First-principles data

Sn4Ti6Zr (R-3m), (0001) plane strained biaxially by +1% | r2SCAN meta-GGA | strain normal to the (0001) plane -0.488 %
D019 GaFe3 (P63/mmc), (0001) plane strained biaxially by +1.5% | GGA-PBEsol | strain normal to the (0001) plane -0.905 %
GaRuCl6 (R-3), (0001) plane strained biaxially by -1.5% | HSE06 hybrid DFT | strain normal to the (0001) plane 0.994 %
BP (P63/mmc), (0001) plane strained biaxially by +1.5% | r2SCAN+rVV10 | strain normal to the (0001) plane -0.022 %
Zr4Ir2Co (R-3m), +2% biaxial strain in the (0001) plane | GGA-PBEsol | strain normal to the (0001) plane -2.475 %
CdPb6STe6 (R3m), (0001) plane strained biaxially by -0.5% | r2SCAN meta-GGA | strain normal to the (0001) plane 0.528 %
Cu2SrGeSb2 (P-3m1), (0001) plane strained biaxially by -1% | r2SCAN meta-GGA | strain normal to the (0001) plane 1.454 %
InSbS2 (R3m), (0001) plane strained biaxially by +1.5% | r2SCAN+rVV10 | strain normal to the (0001) plane -1.640 %
Ge2Bi2S2Te3 (R3m), (0001) plane strained biaxially by -0.8% | r2SCAN+rVV10 | strain normal to the (0001) plane 0.832 %
FeRu2LaO6 (R3), (0001) plane strained biaxially by -1.2% | r2SCAN meta-GGA | strain normal to the (0001) plane 1.956 %
HfTa2VC3 (R3m), +1% biaxial strain in the (0001) plane | r2SCAN meta-GGA | strain normal to the (0001) plane -0.815 %
Ga2In4N3As3 (P3m1), (0001) plane strained biaxially by +0.75% | r2SCAN meta-GGA | strain normal to the (0001) plane -0.463 %